| compound | space group | functional | remark | formation energy per atom [eV per atom] | experiment |
|---|---|---|---|---|---|
| Mo4CoGaS8 | F-43m | DFT (r2SCAN) | doubtful: it includes the strain energy of another functional's geometry | -0.83 | - |
| TaAu3 | Pm-3m | DFT (r2SCAN) | - | 0.32 | - |
| HfPo | F-43m | DFT (PBEsol) | - | 0.73 | - |
| Co$_{3}$Cu$_{5}$ | P4/mmm, no. 123 | hybrid DFT (HSE06) | doubtful: it includes the strain energy of another functional's geometry | 0.06 | - |
| ScSiIO$_{6}$ | P312, no. 149 | WC | - | -1.73 | - |
| Zr2Pt3Pd3 | Pmmm | WC | doubtful: it includes the strain energy of another functional's geometry | -0.96 | - |
| Co$_{2}$Ni$_{3}$PtSi$_{6}$ | Pm, no. 6 | DFT (PBEsol) | - | -0.56 | - |
| C15 NpRu$_{2}$ | - | DFT (PBEsol) | - | 0.15 | - |
| YPd | Cmcm, no. 63 | hybrid DFT (HSE06) | - | -1.06 | YPd (phase not stated): formation enthalpy = -190 kJ/mol (298 K, high temperature calorimetry) |
| TiCo$_{2}$NiAl$_{2}$ | Amm2, no. 38 | RPA@r2SCAN | - | -0.50 | - |
| Co2Ti3Ge4 | C2/m | hybrid DFT (HSE06) | - | -0.36 | - |
| Be2Si2SbAs3 | C2 | SevenNet-l3i5 (machine-learned potential) | - | -0.12 | - |
| CrNi$_{2}$Te$_{4}$ | C2/m, no. 12 | DFT (r2SCAN) | doubtful: it includes the strain energy of another functional's geometry | -0.21 | - |
| LaGe3 | P63/mmc | DFT (r2SCAN) | - | -0.49 | - |
| RbMgAs | P4/nmm | rSCAN | - | -0.81 | - |
| W$_{2}$V$_{2}$CN$_{3}$ | Cmmm, no. 65 | PET-OMat-S (machine-learned potential) | - | -0.39 | - |